First-principles data

r2SCAN-D4//ωB97X-D3(BJ) run on gas-phase dissociative ionization e⁻ + Ir(allyl)2 → Ir(allyl)⁺ + allyl + 2 e⁻ (remark: not checked against measurements) finished: 0 K thermochemical limit for the reaction = 10.63 eV
RPBE ΔSCF on r2SCAN+rVV10 geometries run on bare W(110) slab, surface W atom (bonded to H and 10 W, and to C of the adsorbate; level with the adsorbate-free surface's top heavy atom) beside the adsorbed product of the step AlMe3 → AlMe2* + Me*, coverage 0.88 × 10¹⁴ cm⁻² (remark: its lab check passed, but had no case like this; the product may have lower forms) finished: W 4f7/2 binding energy (referenced to the Fermi level, calibrated to one measured line) = 31.22 eV, tungsten 4f7/2 core-electron binding energy shift (ΔCEBE) from the same level in the substrate = -0.17 eV